Calculated properties

compound  case  functional  remark  transport cross-section σtr at E = 100 eV [Å²]  transport cross-section σtr at E = 300 eV [Å²]  transport cross-section σtr at E = 1000 eV [Å²]  transport cross-section σtr at E = 3000 eV [Å²]
single gas-phase pair of neutral F and Ge atoms  energy: CM frame, scattering: classical, potential: repulsive part, state: lowest found  scalar-relativistic CCSD(T)  not checked against measurements  2.53  1.51  0.711  0.322